Simulation summary

According to r2SCAN+rVV10, CrB-type YGe has a Wulff shape elongation of 1.05, a flatness of the Wulff polyhedron of 1.1, a surface area fraction of the dominant form on the equilibrium crystal shape of 60 %, an average surface energy of the equilibrium crystal shape of 1.229 J/m² and a 5 nm particle formation energy of -0.776 eV atom⁻¹.
At the r2SCAN+rVV10 level, MgHgCd2Te4 (space group I-4) shows a formation energy per atom of -0.5 eV atom⁻¹.
At the vdW-DF3-opt2 level, SnTl2As2Se6 (space group P-3, No. 147) shows a formation energy per atom of -0.3 eV atom⁻¹.
According to r2SCAN meta-GGA, LaAsS (space group Pnma) has a net spin moment of 0.0 μB/atom.